Crystal; Space group; Theory; Result
CuSb3Zr2; P-4m2, No. 115; HSE06 with spin-orbit coupling; HSE06 band gap reduction due to spin-orbit coupling 0.00 eV
nevskite (BiSe); -; HSE06 with spin-orbit coupling; HSE06 band gap reduction due to spin-orbit coupling 0.00 eV
Ta2Te3; C2/m, No. 12; HSE06 with spin-orbit coupling; "HSE06 band gap reduction due to spin-orbit coupling 0.00 eV; non-SOC HSE06 bandgap 0.00 eV"
Ca3Bi2O; Cmcm; HSE06 with spin-orbit coupling; HSE06 band gap reduction due to spin-orbit coupling 0.00 eV